First-principles data

LDA on r2SCAN+rVV10 geometries run on substitutional C on the N site at the 180° domain wall lying in the (11-20) plane of wurtzite AlN, (11-20) armchair IDB, defect in the -1 charge state, 107 Å² of wall per defect, wall constrained to stay flat while moving (remark: not checked against measurements; uncorrected for its images' field, which can attract the wall) finished: activation energy for the domain wall to step through the defect (easier direction) = 1.787 eV, activation energy for the domain wall to step through the defect (harder direction) = 1.787 eV, overall barrier to wall passage through the defect, lower-barrier direction = 1.994 eV, highest overall energy barrier for domain-wall motion past the defect in the harder direction = 1.994 eV
scalar-relativistic r2SCAN run on an isolated pair of neutral Ga and Zr atoms, lowest electronic state found, head-on collision, by centre-of-mass energy (remark: not checked against measurements) finished: minimum interatomic separation R_min in a collision at 300 eV = 0.830 Å, minimum interatomic separation R_min in a collision at 1000 eV = 0.611 Å, minimum interatomic separation R_min in a collision at 3000 eV = 0.4313 Å
CCSD(T)//ωB97X-D3(BJ) run on gaseous Si(OH), name: hydroxosilicon (remark: not checked against measurements) finished: vertical ionisation energy (VIE) = 7.00 eV, IE_ad = 6.63 eV, EA (vertical) = 0.31 eV, AEA = 0.41 eV, anion VDE = 0.52 eV
RPBE on rescaled rev-vdW-DF2 geometries run on single Sn_Rh defect on a site 0.7 Å under the stepped (211) surface of Rh (remark: the same calculation in rev-vdW-DF2 missed its lab check on pure metals) finished: formation energy of substitutional Sn on the Rh site (relative to bulk solid α-Sn and Rh) = -1.82 eV, impurity segregation energy, E(this site) − E(same site type 4.5 Å deep) = -1.48 eV